Calculated properties

| crystal | symmetry | theory | result |
|---|---|---|---|
| AgAsSe$_2$ | R$\bar{3}$ | r2SCAN+rVV10 | 4d orbital population per Ag atom (occupied states) 9.8; Ag 4d-band center vs. VBM (occupied states) -3.43 eV; 4s orbital population per As atom (occupied states) 1.8; As 4s-band center vs. VBM (occupied states) -10.70 eV; 4p orbital population per As atom (occupied states) 2.9; 4p orbital population per Se atom (occupied states) 4.4 |
| Hf2SnSb3 | P-4m2 | DFT-r2SCAN | 5d orbital population per Hf atom (occupied states) 3.1; occupied Hf 5d band centre relative to E$_F$ -2.40 eV; 5s orbital population per Sn atom (occupied states) 1.4; occupied Sn 5s band centre relative to E$_F$ -7.82 eV; 5p orbital population per Sn atom (occupied states) 2.7; 5s orbital population per Sb atom (occupied states) 1.6 |
| C$_{16}$H$_{28}$CuN$_4$O$_{14}$ | P$\bar{1}$ | r2SCAN+rVV10 | 2p orbital population per N atom (occupied states) 3.8; N 2p-band center vs. VBM (occupied states) -6.13 eV; 1s orbital population per H atom (occupied states) 0.5; H 1s-band center vs. VBM (occupied states) -6.57 eV; 3d orbital population per Cu atom (occupied states) 9.2; Cu 3d-band center vs. VBM (occupied states) -1.81 eV |
| beta-Na$_2$U$_2$O$_7$ | - | DFT-r2SCAN | 6d orbital population per U atom (occupied states) 1.7; U 6d-band center vs. VBM (occupied states) -3.49 eV; 5f orbital population per U atom (occupied states) 2.5; U 5f-band center vs. VBM (occupied states) -2.01 eV; 2p orbital population per O atom (occupied states) 4.5; O 2p-band center vs. VBM (occupied states) -2.45 eV |
| LaCo$_2$Ga$_3$ | Cmcm | DFT-r2SCAN | 4s orbital population per Ga atom (occupied states) 1.1; occupied Ga 4s band centre relative to E$_F$ -7.12 eV; 4p orbital population per Ga atom (occupied states) 2.3; occupied Ga 4p band centre relative to E$_F$ -3.46 eV |
| Ca$_2$Rh$_3$GaSi$_4$ | P$\bar{4}$m2 | DFT-r2SCAN | 4d orbital population per Rh atom (occupied states) 8.5; occupied Rh 4d band centre relative to E$_F$ -3.06 eV; 4s orbital population per Ga atom (occupied states) 1.0; occupied Ga 4s band centre relative to E$_F$ -7.72 eV; 4p orbital population per Ga atom (occupied states) 2.4; occupied Ga 4p band centre relative to E$_F$ -4.38 eV |
| LaPd3Au2 | P6/mmm | DFT-r2SCAN | 5d orbital population per Au atom (occupied states) 9.6; occupied Au 5d band centre relative to E$_F$ -4.73 eV |
| Sr2MgAg3Al4 | P-4m2 | DFT-r2SCAN | 4d orbital population per Ag atom (occupied states) 9.8; occupied Ag 4d band centre relative to E$_F$ -5.38 eV; 3p orbital population per Al atom (occupied states) 2.7; occupied Al 3p band centre relative to E$_F$ -2.09 eV |
| BiN$_2$F$_3$ | P2$_1$/m | r2SCAN+rVV10 | 6s orbital population per Bi atom (occupied states) 1.8; Bi 6s-band center vs. VBM (occupied states) -6.71 eV; 6p orbital population per Bi atom (occupied states) 1.0; Bi 6p-band center vs. VBM (occupied states) -3.34 eV; 2p orbital population per N atom (occupied states) 3.0; N 2p-band center vs. VBM (occupied states) -4.07 eV |
| Ge$_2$As$_2$Te$_5$ | P$\bar{3}$m1 | r2SCAN+rVV10 | 4p orbital population per As atom (occupied states) 3.0; As 4p-band center vs. VBM (occupied states) -4.28 eV; 5s orbital population per Te atom (occupied states) 1.8; Te 5s-band center vs. VBM (occupied states) -11.36 eV; 5p orbital population per Te atom (occupied states) 4.1; Te 5p-band center vs. VBM (occupied states) -3.00 eV |
| Ir4PtGa5 | P4/mmm | DFT-r2SCAN | 5d orbital population per Ir atom (occupied states) 8.1; occupied Ir 5d band centre relative to E$_F$ -3.30 eV; 5d orbital population per Pt atom (occupied states) 9.0; occupied Pt 5d band centre relative to E$_F$ -4.04 eV; 4s orbital population per Ga atom (occupied states) 1.0; occupied Ga 4s band centre relative to E$_F$ -8.42 eV |
| Sr$_3$Zn$_8$Al$_3$ | Immm | DFT-r2SCAN | 3d orbital population per Zn atom (occupied states) 10; occupied Zn 3d band centre relative to E$_F$ -7.53 eV; 3p orbital population per Al atom (occupied states) 3.1; occupied Al 3p band centre relative to E$_F$ -2.90 eV |
| Sr$_2$InGe | P2$_1$/m | DFT-r2SCAN | 4p orbital population per Ge atom (occupied states) 3.6; occupied Ge 4p band centre relative to E$_F$ -1.56 eV |
| Zr$_2$PtSi$_2$ | C2/m | DFT-r2SCAN | 4d orbital population per Zr atom (occupied states) 3.1; occupied Zr 4d band centre relative to E$_F$ -2.39 eV; 5d orbital population per Pt atom (occupied states) 8.9; occupied Pt 5d band centre relative to E$_F$ -4.60 eV; 3p orbital population per Si atom (occupied states) 3.0; occupied Si 3p band centre relative to E$_F$ -3.92 eV |
| Zr$_4$SiTe$_2$ | I4/mcm | DFT-r2SCAN | 4d orbital population per Zr atom (occupied states) 3.3; occupied Zr 4d band centre relative to E$_F$ -1.96 eV; 3p orbital population per Si atom (occupied states) 2.8; occupied Si 3p band centre relative to E$_F$ -3.44 eV; 5s orbital population per Te atom (occupied states) 1.7; occupied Te 5s band centre relative to E$_F$ -12.51 eV |
| Fr$_3$PbHg$_2$F$_9$ | P$\bar{3}$m1 | DFT-r2SCAN | 2p orbital population per F atom (occupied states) 5.7; F 2p-band center vs. VBM (occupied states) -3.13 eV |
| La$_5$NiAu$_2$ | Pbam | DFT-r2SCAN | 5d orbital population per Au atom (occupied states) 9.5; occupied Au 5d band centre relative to E$_F$ -4.93 eV |
| Hf$_3$Ti$_2$Al$_4$ | C2/m | DFT-r2SCAN | 5d orbital population per Hf atom (occupied states) 3.1; occupied Hf 5d band centre relative to E$_F$ -1.89 eV; 3d orbital population per Ti atom (occupied states) 2.9; occupied Ti 3d band centre relative to E$_F$ -1.23 eV; 3p orbital population per Al atom (occupied states) 2.4; occupied Al 3p band centre relative to E$_F$ -2.74 eV |
| C$_{12}$H$_{12}$O$_4$ | P2$_1$ | r2SCAN+rVV10 | 2p orbital population per C atom (occupied states) 2.7; C 2p-band center vs. VBM (occupied states) -5.25 eV; 1s orbital population per H atom (occupied states) 0.6; H 1s-band center vs. VBM (occupied states) -6.07 eV; 2p orbital population per O atom (occupied states) 4.7; O 2p-band center vs. VBM (occupied states) -4.39 eV |
| Y$_4$NiPd | C2/c | DFT-r2SCAN | 4d orbital population per Y atom (occupied states) 2.0; occupied Y 4d band centre relative to E$_F$ -1.60 eV; 3d orbital population per Ni atom (occupied states) 8.8; occupied Ni 3d band centre relative to E$_F$ -2.14 eV; 4d orbital population per Pd atom (occupied states) 9.3; occupied Pd 4d band centre relative to E$_F$ -3.63 eV |
| RbYVCl$_6$ | P$\bar{3}$1c | r2SCAN+U+rVV10 | 4p orbital population per Rb atom (occupied states) 6.0; Rb 4p-band center vs. VBM (occupied states) -10.43 eV; 4d orbital population per Y atom (occupied states) 1.6; 3d orbital population per V atom (occupied states) 3.6; V 3d-band center vs. VBM (occupied states) -0.82 eV; 3p orbital population per Cl atom (occupied states) 5.5 |
| In$_3$NpF$_7$ | Cm | r2SCAN+U | 5f orbital population per Np atom (occupied states) 3.6; Np 5f-band center vs. VBM (occupied states) -1.76 eV; 2p orbital population per F atom (occupied states) 5.5; F 2p-band center vs. VBM (occupied states) -4.64 eV |
| Th$_2$TaVN$_6$ | P2$_1$/c | DFT-r2SCAN | 3d orbital population per V atom (occupied states) 3.0; V 3d-band center vs. VBM (occupied states) -3.76 eV; 2p orbital population per N atom (occupied states) 4.0; N 2p-band center vs. VBM (occupied states) -2.99 eV |
| C20H18Fe3N4O18 | P-1 | r2SCAN+rVV10 | 2p orbital population per N atom (occupied states) 2.9; N 2p-band center vs. VBM (occupied states) -6.50 eV; 1s orbital population per H atom (occupied states) 0.4; H 1s-band center vs. VBM (occupied states) -9.11 eV; 3d orbital population per Fe atom (occupied states) 6.1; Fe 3d-band center vs. VBM (occupied states) -3.36 eV |